Calculated properties

Formula  Space group  Method  Computed spin-orbit-corrected G0W0 minimum direct gap [eV]  Lowest direct bandgap relative to the fundamental bandgap (one-shot GW with spin-orbit interaction) [eV]
NaBe$_4$NbO$_7$  P6$_3$mc  G₀W₀@r2SCAN (with r2SCAN's spin-orbit coupling added)  5.72  0.00
Cd$_5$Be$_2$O$_7$  C2  G₀W₀@r2SCAN (with r2SCAN's spin-orbit coupling added)  2.08  0.00
strontium hexafluorogermanate  P4$_2$/m  G₀W₀@r2SCAN (with r2SCAN's spin-orbit coupling added)  11.07  0.00
MgZn$_2$Be$_2$Te$_5$  C2  G₀W₀@r2SCAN (with r2SCAN's spin-orbit coupling added)  3.33  0.24
c-boron monophosphide  -  G₀W₀@r2SCAN  4.52  2.38
Li$_2$Sn$_3$O$_7$  Pnma  G₀W₀@r2SCAN (with r2SCAN's spin-orbit coupling added)  4.54  0.11
Be$_{13}$C$_5$N$_2$  Pnma  G₀W₀@r2SCAN  2.67  0.00
AgIn$_3$Te$_2$Se$_3$  P1  G₀W₀@r2SCAN (with r2SCAN's spin-orbit coupling added)  1.51  0.00
Hf$_3$Ni$_4$Sb$_4$  I$\bar{4}$2m  G₀W₀@r2SCAN (with r2SCAN's spin-orbit coupling added)  1.30  0.28
NaLaTi2O6  R32  G₀W₀@r2SCAN (with r2SCAN's spin-orbit coupling added)  3.88  0.08
CdZn$_2$SiAs$_2$S$_2$  P$\bar{4}$m2  G₀W₀@r2SCAN (with r2SCAN's spin-orbit coupling added)  1.43  0.00
Na$_8$HgTe$_4$  P4/mmm  G₀W₀@r2SCAN (with r2SCAN's spin-orbit coupling added)  2.09  0.00
SnS2  I-42d  G₀W₀@r2SCAN (with r2SCAN's spin-orbit coupling added)  3.17  0.00
PbAu$_2$O$_4$  I4$_1$/a  G₀W₀@r2SCAN (with r2SCAN's spin-orbit coupling added)  2.07  0.41
Zn$_3$SiAs$_2$S$_2$  P$\bar{4}$m2  G₀W₀@r2SCAN (with r2SCAN's spin-orbit coupling added)  1.77  0.00
Ag$_{15}$Hg(AsO$_4$)(SO$_4$)$_3$Te$_4$  R3  G₀W₀@r2SCAN (with r2SCAN's spin-orbit coupling added)  1.27  0.06